Computed values

| formula | space group | system | method | remark | CBM effective mass [m0] |
|---|---|---|---|---|---|
| Mg₂SrP₂O₈ | P-3 | - | DFT (PBEsol) | - | 0.49 |
| LuAcNa₂Se₄ | P2/m | - | r2SCAN meta-GGA | doubtful | 0.50 |
| Li₂BeCl₄ | I-42m | - | TM | - | 0.51 |
| ZnIn2S2Se2 | C2 | - | r2SCAN meta-GGA | - | 0.18 |
| Li₆SbAs | P4/mmm | superlattice, 1/1 stacking | r2SCAN meta-GGA | - | 0.37 |
| nickel(II) niobate | C2/m | - | HSE06 hybrid DFT | - | 1.72 |
| LiNa₇Te₄ | P-43m | - | r2SCAN meta-GGA | - | 0.24 |
| B4P2AsSb | P-4m2 | - | r2SCAN meta-GGA | - | 0.30 |
| SrBiSbSnO₆ | R3 | - | TASK | - | 1.40 |
| CaGeBr₄ | C2/m | - | r2SCAN meta-GGA | - | 0.50 |
| Zn₄MgSeTe₄ | Imm2 | - | DFT-LDA | - | 0.10 |
| Rb2LaYTe4 | P2/m | - | DFT (PBEsol) | doubtful | 0.49 |